DFT results

At the GFN1-xTB (tight binding) level, Zr2CuSe4 (space group Fd-3m) shows a density of electronic states g(E) within roughly 0.4 eV on either side of the Fermi level of 0.864 states/eV per atom. At the PBEsol level, a neutral tin vacancy defect in Al3Sn (space group I4/mmm) (32-atom supercell) shows a density of electronic states g(E) within roughly 0.4 eV on either side of the Fermi level of 0.450 states/eV per atom. According to LDA, a neutral silicon-on-titanium antisite in TiSi (titanium monosilicide) (space group Cmmm) (32-atom supercell) has a density of electronic states g(E) within roughly 0.4 eV on either side of the Fermi level of 0.624 states/eV per atom. At the PBE+D3(BJ) level, rock-salt cadmium oxide (remark: doubtful) shows a density of electronic states g(E) within roughly 0.4 eV on either side of the Fermi level of 0.049 states/eV per atom. At the r2SCAN level, Pb3Si2C (space group I-4m2) shows a density of electronic states g(E) within roughly 0.4 eV on either side of the Fermi level of 0.195 states/eV per atom. At the PBEsol level, zinc substituting for copper (site 3 of 3) in η2-AlCu (site fraction 1/15) shows a density of electronic states g(E) within roughly 0.4 eV on either side of the Fermi level of 0.207 states/eV per atom. According to PBEsol, lead substituting for antimony in Bi2SbSe3 (space group P-3m1) (site fraction 1/4) has a density of electronic states g(E) within roughly 0.4 eV on either side of the Fermi level of 0.499 states/eV per atom. According to PBEsol, indium substituting for germanium in TaTi3Si3Ge (space group Pmm2) (site fraction 1/4) has a density of electronic states g(E) within roughly 0.4 eV on either side of the Fermi level of 0.610 states/eV per atom. According to r2SCAN, NbMoN2 (space group P-6m2) has a density of electronic states g(E) within roughly 0.4 eV on either side of the Fermi level of 0.564 states/eV per atom. According to PBEsol, fluorine substituting for oxygen (site 2 of 2) in SrBaNb2O6 (space group P4/mmm) (F doping level: 16.7%) has a density of electronic states g(E) within roughly 0.4 eV on either side of the Fermi level of 0.346 states/eV per atom. According to LDA, carbon substituting for boron in MoAlB MAB phase (site fraction 1/10) has a density of electronic states g(E) within roughly 0.4 eV on either side of the Fermi level of 0.243 states/eV per atom. According to PBE, Ru3Rh (space group Imm2) has a density of electronic states g(E) within roughly 0.4 eV on either side of the Fermi level of 0.981 states/eV per atom, a ħω_p (directional average) of 7.409 eV, a direction-averaged ρλ of 5.209 10⁻¹⁶ Ω m² and a mixing enthalpy (reference states: Ru and Rh, both in space group P63/mmc) of 3.592 meV/atom. At the PBE level, a neutral titanium-on-iridium antisite in Ti2IrPdSi4 (space group Pm) (32-atom supercell) shows a density of electronic states g(E) within roughly 0.4 eV on either side of the Fermi level of 0.488 states/eV per atom. According to LDA, cadmium substituting for lithium in Li2AgP (space group P63/mmc) (Cd doping level: 25%) has a density of electronic states g(E) within roughly 0.4 eV on either side of the Fermi level of 0.207 states/eV per atom. According to optB88-vdW, zirconium substituting for titanium in Hf2TiC3 (space group P-3m1) (site fraction 1/4) has a density of electronic states g(E) within roughly 0.4 eV on either side of the Fermi level of 0.149 states/eV per atom. At the LDA level, AuCuAl4 (space group Cmme) (remark: doubtful) shows a density of electronic states g(E) within roughly 0.4 eV on either side of the Fermi level of 0.335 states/eV per atom. At the r2SCAN level, a neutral Ta-on-Mo antisite in TaMoC2 (space group P-6m2) (36-atom cell) shows a density of electronic states g(E) within roughly 0.4 eV on either side of the Fermi level of 0.538 states/eV per atom. At the TPSS level, a neutral interstitial hydrogen atom in β1-trinickel silicide (32-atom supercell) shows a density of electronic states g(E) within roughly 0.4 eV on either side of the Fermi level of 0.483 states/eV per atom. At the PBE+D3(BJ) level, bismuth substituting for germanium (next to 1 Ge and 3 Sn) in SnGeSi (space group P3m1) (site fraction 1/8) (remark: doubtful) shows a density of electronic states g(E) within roughly 0.4 eV on either side of the Fermi level of 0.156 states/eV per atom. According to PBEsol, Ti substituting for Hf (next to 6 N) in Hf3TaC2N2 (space group R-3m) (1 in 12) has a density of electronic states g(E) within roughly 0.4 eV on either side of the Fermi level of 0.300 states/eV per atom. According to rev-vdW-DF2, antimony substituting for tellurium (next to 3 Mo) in MoVTe4 (space group P-6m2) (Sb doping level: 25%) has a density of electronic states g(E) within roughly 0.4 eV on either side of the Fermi level of 0.736 states/eV per atom, a spin polarization ratio near the Fermi energy of -8.47 %, a total spin magnetic moment of the cell of 0.638 μ_B and a maximum spin magnetic moment on a single atom of 0.741 μ_B. At the r2SCAN level, rock-salt ZrN (space group Fm-3m) shows a density of electronic states g(E) within roughly 0.4 eV on either side of the Fermi level of 0.319 states/eV per atom. According to SCAN, alpha-tantalum hemicarbide has a density of electronic states g(E) within roughly 0.4 eV on either side of the Fermi level of 0.232 states/eV per atom. At the LDA level, Co3S4 (space group Fd-3m) shows a density of electronic states g(E) within roughly 0.4 eV on either side of the Fermi level of 0.622 states/eV per atom. At the PBE level, zirconium substituting for hafnium in HfNbCN (space group R3m) (Zr doping level: 7.69%) shows a density of electronic states g(E) within roughly 0.4 eV on either side of the Fermi level of 0.326 states/eV per atom. At the TPSS level, W3Mo2Ru (space group Amm2) shows a density of electronic states g(E) within roughly 0.4 eV on either side of the Fermi level of 0.861 states/eV per atom. According to PBEsol, zinc substituting for silver in AgAl6 (space group C2/m) (site fraction 1/4) (remark: doubtful) has a density of electronic states g(E) within roughly 0.4 eV on either side of the Fermi level of 0.375 states/eV per atom. According to PBEsol, ordered Sn0.5Si4.5C (space group Cm) has a density of electronic states g(E) within roughly 0.4 eV on either side of the Fermi level of 0.128 states/eV per atom. At the LDA level, C15 ScAl2 (space group Fd-3m) (remark: doubtful) shows a density of electronic states g(E) within roughly 0.4 eV on either side of the Fermi level of 0.559 states/eV per atom. At the PBEsol level, Nb6InSn (space group Pm-3) (remark: doubtful) shows a density of electronic states g(E) within roughly 0.4 eV on either side of the Fermi level of 1.196 states/eV per atom. According to PBEsol, carbon substituting for nitrogen (next to 3 Nb and 3 Ta) in TaNb2N3 (space group P-6m2) (C doping level: 16.7%) has a density of electronic states g(E) within roughly 0.4 eV on either side of the Fermi level of 0.258 states/eV per atom. At the PBE+D3 level, aluminum substituting for copper in CuBr2 (copper(II) bromide) (space group C2/m) (biaxial ε_∥ = -0.8% on (001), 8.33% Al) (remark: doubtful: the average over energy may be far from the value at the Fermi level itself, and can even change the other way) shows a density of electronic states g(E) within roughly 0.4 eV on either side of the Fermi level of 0.636 states/eV per atom.